First-principles data

Within DD-PBE0 on HSE06 geometries, the F–Y complex (F<sub>O</sub>–Y<sub>Zr</sub>) in monoclinic ZrO<sub>2</sub> (charge +1, spin 1/2, on the O site with 3 Zr at a mean 2.09 Å, about C1 symmetry, nucleus: Zr with 7 O at 2.06 to 2.27 Å, 4.3 Å from the atom with the most spin) is found to have a quadrupolar coupling constant of ⁹¹Zr of -32.9 MHz and a Voronoi atomic spin population ρ of 0.000 electrons.
Within r2SCAN on HSE06 geometries, the F–Sc complex (F<sub>O</sub>–Sc<sub>Hf</sub>) in HfZrO<sub>4</sub> (Pc, monoclinic) (polar orthorhombic phase, Hf and Zr in alternate (001) planes, charge -1, spin 1/2, on the O site with 2 Hf and 1 Zr at a mean 2.11 Å, about C1 symmetry, nucleus: Zr with 7 O at 2.02 to 2.30 Å, 3.52 Å from the atom with the most spin) (remark: not checked against measurements) is found to have a quadrupolar coupling constant of ⁹¹Zr of 23.2 MHz.